First-principles data

formula  symmetry  case  functional  result  measured
alpha-Sr2CrO4  I4/mmm  -  r2SCAN+U  spontaneous magnetization 0.00 T; FM stabilisation energy against the most favourable competing order -58 meV per magnetic atom  -
orthorhombic NbPtAl  Cmcm  -  r²SCAN  volume 16 Å³/atom  -
rhombohedral Ga7Se10  R32  -  r2SCAN+rVV10  ΔEf -0.7 eV/atom  -
tetragonal Cu2AuSbSe4  I-42m  -  r2SCAN+rVV10  volume 24 Å³/atom  -
scheelite-type PbWO4  I41/a  -  r²SCAN  stabilisation energy of the self-trapped hole relative to the delocalised hole 0.27 eV; position of the hole polaron level relative to the valence band edge 1.02 eV  -
triclinic Ca17CuMo5ReO36  P1  no spin  r²SCAN  calculated VBM–CBM gap 1.0 eV  -
orthorhombic Sr3Bi2O  Cmcm  -  r2SCAN+rVV10  crystallographic density Dx 6.32 g/cm³; energy above the convex hull of competing phases 42 meV/atom; cohesive energy per atom 3.96 eV/atom; D(EF) 0.15 per eV per atom  -
cubic La3AlO  Pm-3m  -  r2SCAN+rVV10  total magnetic moment per atom 0.0 μ_B/atom  -
ScNi6Ge4  P-6m2  -  r²SCAN  K0 169 GPa  -
tetragonal Ti29N30  P4/m  -  r²SCAN  total magnetic moment per atom 0.0 μ_B/atom  -
La2O3  P-4m2  -  r²SCAN  calculated VBM–CBM gap 2.5 eV  La2O3 (P-3m1): band gap 6.0 eV (indirect, approximate)
monoclinic Rh3Pt4As8P6  P21/c  (100) surface, slab: large  r²SCAN  DFT-r2SCAN adsorption energy of atomic hydrogen -0.44 eV  -
chalcopyrite MgSiAs2  -  -  r²SCAN  electronic contribution to the dielectric constant from r2SCAN 8.69  -
MgZnBe2Te4  I-4  start: r²SCAN  GW (G₀W₀@r2SCAN)  calculated VBM–CBM gap 3.4 eV  -
cubic MgZrRh2  Fm-3m  -  r²SCAN  crystallographic density Dx 8.27 g/cm³; energy above the convex hull of competing phases -61 meV/atom; cohesive energy per atom 5.42 eV/atom; D(EF) 0.23 per eV per atom  -
orthorhombic CsCuHfSe3  Cmcm  (001) surface  r²SCAN  γ_surf 0.4 J/m2  -
rhombohedral Si5O(AsO4)6  R-3  -  r2SCAN+rVV10  energy separation to the next conduction band at the CBM 1.46 eV; smallest separation ΔE_min to the next band for near-edge hole states 0.00 eV; mh* along the lightest direction 3.96 m_e; effective hole mass mh* along the direction of largest mass 12.08 m_e; energy separation between the VBM and the opposite-spin valence band edge 0.00 eV; energy separation to the next band at the valence band maximum 0.00 eV  -
Zn5In4Ga4S17  I-4  (100) surface  r2SCAN+rVV10  γ_surf 0.7 J/m2  -
trigonal YCdAsSe  P3m1  -  r2SCAN+rVV10  crystallographic density Dx 5.59 g/cm³; cohesive energy per atom 4.13 eV/atom  -
Fe2GaV3O12  Cmcm  (010) surface  r2SCAN+U  γ_surf 0.6 J/m2  -
monoclinic ordered Rb0.5Li0.5YGeS3  P21/m  -  r2SCAN+rVV10  calculated VBM–CBM gap 1.8 eV  -
tetragonal LiTa3Ru4  I4/mmm  (102) surface  r²SCAN  γ_surf 3.0 J/m2  -
rhombohedral CdPd2Te6  R-3  -  r2SCAN+rVV10  ΔEf -0.3 eV/atom  -
monoclinic Pt4CuAl  Cm  (112) surface  LDA  γ_surf 2.0 J/m2  -
W3MoZn4Al8  P21/m  -  r2SCAN+D4  ΔEf -0.2 eV/atom  -
orthorhombic CsCuHfTeS2  Cmcm  -  r2SCAN+rVV10  calculated VBM–CBM gap 0.1 eV  -
ZnUO4  Imma  -  r²SCAN  electronic contribution to the dielectric constant from r2SCAN 5.36  -
cubic CuSc3O6  Ia-3  -  r²SCAN  ΔEf -3.0 eV/atom  -
monoclinic Hf11MoN16  P2  -  HSEsol  calculated fundamental gap including spin–orbit effects 0.83 eV; crystallographic density Dx 12.98 g/cm³; energy above the convex hull of competing phases 106 meV/atom  -
orthorhombic Ba3Hf2TaNbO12  Cmme  -  HSE  calculated VBM–CBM gap 4.0 eV  -
trigonal Zr2N2Se  P-3m1  -  HSE  ΔEf -1.8 eV/atom  -
orthorhombic Fe2O3  Cmc21  (100) surface  r²SCAN  γ_surf 1.0 J/m2  Fe2O3 (R-3c): mean surface energy 1.357 J/m²